First-principles data

ωB97X-D3(BJ) predicts that vapor-phase SiCl2 insertion into a bond of HfI4 producing Hf(SiCl2I)I3 has a Hf-I distance (reacting bond in the first reactant) of 2.64 Å, a Hf-I Mayer bond order (reacting bond in the first reactant) of 1.26 and a Hirshfeld charge on the Hf in the first reactant of 0.39 e.

r2SCAN+rVV10//rev-vdW-DF2 predicts that Ru(OH)(a) → RuO(a) + H(a) on the Ru(10-15) facet (remark: the same calculation in rev-vdW-DF2 missed its lab check) has an activation barrier from the adsorbed reactant of 1.16 eV.

r2SCAN+rVV10 predicts that a T-phase (P42/nmc) HfO2 (112) film with 8 layers of metal ions and vacuum on both sides (orientation given for a 3.6 × 3.6 × 5.2 Å bulk cell, top and bottom each with 2 × (O exchanged for 2 F) per 36 Å²) (remark: not checked against measurements; it may have no barrier to the lower form; only metastable) has a mean cation Bader charge in cation layer 1 (counted from the face with the higher vacuum level) of 2.70 e, a mean cation Bader charge in cation layer 2 (counted from the face with the higher vacuum level) of 2.68 e, a mean cation Bader charge in cation layer 3 (counted from the face with the higher vacuum level) of 2.66 e, a mean cation Bader charge in cation layer 4 (counted from the face with the higher vacuum level) of 2.66 e, a mean cation Bader charge in cation layer 5 (counted from the face with the higher vacuum level) of 2.67 e and a mean cation Bader charge in cation layer 6 (counted from the face with the higher vacuum level) of 2.66 e.

r2SCAN meta-GGA gives an O atom (bonded to 1 In, 1 Ga and 1 Zn; 3.60 Å from the defect) at an O vacancy (charge +2; the missing O was bonded to 1 In, 2 Ga and 1 Zn; nearest metals Ga at 2.3 Å, In at 2.4 Å, Ga at 2.5 Å, Ga at 2.8 Å and Zn at 2.9 Å) in amorphous-phase InGaZnO4 (remark: such values missed their lab check; a learned potential made the glass) a quadrupole coupling C_Q of ¹⁷O of 4.67 MHz and a field-gradient asymmetry η of 0.70.